First-principles data

Cr<sub>2</sub>MnGeS<sub>6</sub> (R3, no. 146) / r²SCAN / net magnetic moment μ: 0.10 μB/atom
RuAg<sub>3</sub>Cl<sub>8</sub> (R-3m, no. 166) / r²SCAN+rVV10 / net magnetic moment μ: 0.00 μB/atom